Calculated properties

optB86b-vdW on r2SCAN geometries predicts that Mg impurity in RuTi in Pm-3m (Δμi ≤ 0 and vacancy E_f ≥ 0 as the only bounds on the rich limits, no limits from other compounds) (remark: the same calculation in r2SCAN missed its lab check; this route is in doubt) has an activation energy for Ru-vacancy-mediated diffusion at equilibrium under Ru-rich conditions, referenced to the most stable site of 9.50 eV and an activation energy for Ru-vacancy-mediated diffusion at equilibrium under Ti-rich conditions, referenced to the most stable site of 5.13 eV.

r2SCAN meta-GGA predicts that Ag impurity in Al₃Ru₂ in I4/mmm (Δμi ≤ 0 and vacancy E_f ≥ 0 as the only bounds on the rich limits, no limits from other compounds) (remark: this method missed its lab check; this route is in doubt) has an activation energy for Ru-vacancy-mediated diffusion at equilibrium under Ru-rich conditions, referenced to the most stable site of 5.81 eV, an activation energy for Al-vacancy-mediated diffusion at equilibrium under Ru-rich conditions, referenced to the most stable site of 2.90 eV, an activation energy for Ru-vacancy-mediated diffusion at equilibrium under Al-rich conditions, referenced to the most stable site of 3.85 eV and an activation energy for Al-vacancy-mediated diffusion at equilibrium under Al-rich conditions, referenced to the most stable site of 7.32 eV.